DFT results

r2SCAN gives a Zn atom (neighbours O at 1.90, 1.98 and 2.06 Å; H at 1.62 Å; nearest metal Zn at 2.77 Å; 1.62 Å from the defect) at an O vacancy holding two H (charge 0; as two H on metals; the missing O was bonded to 2 In and 2 Zn; nearest metals In at 1.9 Å, In at 2.2 Å, Zn at 2.3 Å, Zn at 2.3 Å and Ga at 3.4 Å) in low-density amorphous InGaZnO₄ (5.24 g/cm³) (remark: such values missed their lab check; a learned potential made the glass; the sign means little, as η is near 1) a ⁶⁷Zn quadrupole coupling constant (C_Q) of 24.8 MHz and an EFG asymmetry parameter η of 0.90.